Relaxed structures from a DFT study of these cases:
- MoO2Cl2 adsorbed on a full inhibitor layer of (dimethylamino)trimethylsilane (bound by SiMe3(NMe2) + H* → SiC3H9* + C2H7N; 3.1 per nm²) on hydroxylated monoclinic HfO2(-111), with 2.3 terminal OH and 2.3 bridging OH per nm²
- the reaction MoO2Cl2 → MoO2Cl* + Cl* at a full inhibitor layer of (dimethylamino)trimethylsilane (bound by SiMe3(NMe2) + H* → SiC3H9* + C2H7N; 3.1 per nm²) on hydroxylated monoclinic HfO2(-111), with 2.3 terminal OH and 2.3 bridging OH per nm²
- the reaction O-[C3H9Si]* + MoO2Cl2 → O-MoO2Cl* + [C3H9Si]Cl at a full inhibitor layer of (dimethylamino)trimethylsilane (bound by SiMe3(NMe2) + H* → SiC3H9* + C2H7N; 3.1 per nm²) on hydroxylated monoclinic HfO2(-111), with 2.3 terminal OH and 2.3 bridging OH per nm²
- the reaction O-H* + MoO2Cl2 → O-MoO2Cl* + HCl at a full inhibitor layer of (dimethylamino)trimethylsilane (bound by SiMe3(NMe2) + H* → SiC3H9* + C2H7N; 3.1 per nm²) on hydroxylated monoclinic HfO2(-111), with 2.3 terminal OH and 2.3 bridging OH per nm²
- MoO2Cl2 adsorbed on a full inhibitor layer of (dimethylamino)trimethylsilane (bound by SiMe3(NMe2) + H* → SiC3H9* + C2H7N; 3.1 per nm²), less one molecule per cell, on hydroxylated monoclinic HfO2(-111), with 2.3 terminal OH and 2.3 bridging OH per nm²
- the reaction O-[C3H9Si]* + MoO2Cl2 → O-MoOCl2(O[C3H9Si])* at a full inhibitor layer of (dimethylamino)trimethylsilane (bound by SiMe3(NMe2) + H* → SiC3H9* + C2H7N; 3.1 per nm²), less one molecule per cell, on hydroxylated monoclinic HfO2(-111), with 2.3 terminal OH and 2.3 bridging OH per nm²
- the reaction O-H* + MoO2Cl2 → O-MoO2Cl* + HCl at a full inhibitor layer of (dimethylamino)trimethylsilane (bound by SiMe3(NMe2) + H* → SiC3H9* + C2H7N; 3.1 per nm²), less one molecule per cell, on hydroxylated monoclinic HfO2(-111), with 2.3 terminal OH and 2.3 bridging OH per nm²

They can include metastable forms and reference structures, such as a clean host or a free molecule. Learned potentials proposed many of the starting structures, and made any amorphous part.

A slab (C9Cl2H36Hf36MoO80Si3), relaxed in r2SCAN+rVV10 with the first 45 atoms held:
167
Lattice="11.8704 0 0 -4.9449 11.0328 0 0 0 27.5" pbc="T T F"
H 5.751 0.775 6.004
H 0.148 4.439 6
H 6.411 8.122 6.001
O 6.536 0.742 6.556
O 0.933 4.409 6.553
O 7.196 8.091 6.554
H 7.313 2.317 6.789
H 1.708 5.995 6.787
H -3.897 9.674 6.787
O 7.827 3.063 7.194
O 2.221 6.74 7.193
O -3.384 10.418 7.194
O 10.59 0.437 7.717
O 4.985 4.115 7.717
O -0.62 7.793 7.717
O 4.18 0.523 7.891
O -1.425 4.201 7.891
O 4.84 7.878 7.891
O 1.743 1.992 8.309
Hf 9.5 2.307 8.263
O 8.008 5.67 8.308
Hf 3.895 5.984 8.263
O 2.403 9.348 8.307
Hf -1.71 9.662 8.263
Hf 6.26 0.164 8.485
O 8.253 0.694 8.528
Hf 3.756 2.563 8.468
Hf 0.655 3.841 8.484
O 2.648 4.372 8.528
Hf -1.849 6.241 8.467
Hf 6.92 7.519 8.484
O -2.957 8.05 8.527
Hf 4.416 9.918 8.467
Hf 0.508 0.409 8.787
Hf 6.774 4.087 8.787
Hf 1.168 7.764 8.787
O 5.817 2.115 9.188
O 0.213 5.793 9.187
O 6.478 9.47 9.187
O -0.555 2.245 9.378
O 5.71 5.923 9.378
O 0.105 9.6 9.378
O 8.502 3.201 9.728
O 2.897 6.879 9.728
O -2.708 10.556 9.728
O 3.703 2.782 10.438
O -1.9 6.458 10.437
O 4.359 10.127 10.422
O 6.613 0.144 10.787
O 1.027 3.845 10.801
O 7.272 7.492 10.788
O 0.207 0.309 10.943
O 6.47 3.991 10.944
O 0.87 7.642 10.947
Hf 5.488 1.977 11.302
Hf -0.116 5.657 11.291
Hf 6.157 9.329 11.283
Hf -0.264 2.296 11.539
Hf 0.388 9.63 11.547
O 4.222 0.404 11.593
O -1.392 4.099 11.559
Hf 5.996 5.965 11.582
O 4.88 7.764 11.596
O 9.639 1.691 11.708
Hf 8.506 3.509 11.747
O 4.02 5.355 11.7
O -1.58 9.021 11.672
Hf 2.92 7.167 11.75
Hf -2.699 10.834 11.75
Hf 8.361 0.131 11.962
Hf 2.784 3.781 12.012
Hf -2.857 7.477 12
O 2.442 9.135 12.345
O 1.788 1.799 12.35
O 8.022 5.488 12.364
O 7.237 1.97 12.487
O -3.983 9.292 12.483
O 1.628 5.627 12.565
O 5.18 10.312 12.815
O 4.55 2.964 12.866
O -1.061 6.64 12.865
O -0.222 2.706 13.546
O 5.973 6.272 13.63
O 0.387 9.892 13.572
O 8.813 3.549 13.911
O -2.369 10.809 13.878
O 8.022 0.027 14.04
O 3.255 7.168 13.961
O -3.179 7.364 14.109
O 2.505 3.693 14.15
Hf 1.482 1.679 14.45
Hf 7.725 5.379 14.502
Hf 2.148 9.046 14.47
O 0.214 0.164 14.693
O 5.617 1.346 14.77
Hf 7.612 1.939 14.798
Hf 1.982 5.639 14.755
Hf -1.115 6.89 14.822
Hf -3.581 9.344 14.839
Hf 5.16 10.637 14.754
Hf 4.537 3.089 14.885
O 0.045 5.093 14.896
O 6.31 8.816 14.89
Hf -1.264 3.489 15.043
O 6.518 3.759 14.995
O 0.932 7.45 14.988
Hf -0.605 10.761 15.08
Hf 5.041 7.286 15.155
O 9.712 1.598 15.314
O -1.49 8.855 15.384
O 3.936 9.123 15.439
O 3.241 1.527 15.464
O 4.157 5.243 15.59
O -2.334 5.336 15.556
O 0.427 2.636 16.096
O 6.775 6.429 16.071
O 1.162 10.041 16.075
H 1.652 10.794 16.474
H 0.954 3.312 16.552
O 7.426 1.418 16.724
O -3.61 9.809 16.749
O 1.978 5.009 16.787
H 6.688 6 16.948
O 4.103 3.182 17.148
Mo 3.638 4.805 17.507
H 10.295 0.056 17.63
H 3.829 0.437 17.63
Cl 3.953 7.301 17.597
H 10.321 2.828 17.739
H 8.853 3.868 17.721
H -0.564 9.755 17.745
H 3.887 10.098 17.852
Si 8.28 1.465 18.125
C 9.344 3.016 18.202
C -1.216 10.518 18.175
C 4.426 10.977 18.213
Si -3.012 9.978 18.258
H 0.913 1.174 18.536
Cl 5.913 4.96 18.511
H 0.916 7.123 18.495
H -0.052 5.641 18.559
H -2.574 7.57 18.604
C -3.146 8.337 19.136
C 1.018 0.292 19.175
H 9.545 3.319 19.233
O 2.932 4.841 19.197
C 0.488 6.374 19.165
H 7.685 8.001 19.169
H -0.827 10.734 19.174
H 4.735 10.765 19.239
H 6.342 2.233 19.444
H 6.515 0.474 19.522
C 7.065 1.419 19.535
H -4.925 11.014 19.483
H -0.24 6.872 19.813
H 1.57 0.588 20.071
Si 1.794 5.563 20.216
H -2.775 8.382 20.163
H 7.56 1.506 20.505
H 0.626 3.42 20.575
H 3.164 7.572 20.6
C 1.093 4.168 21.221
C 2.732 6.797 21.236
H 1.872 3.67 21.802
H 3.547 6.316 21.78
H 0.333 4.532 21.915
H 2.075 7.281 21.963
